Calculated properties

strontium magnesium fluoride [Cmc21, No. 36] by PBE0@PBE → calculated band gap 9.7 eV
GeSiN2O [P21, No. 4], (100) plane strained biaxially by +1.5% by r2SCAN meta-GGA → mean electron effective mass 0.41 m_e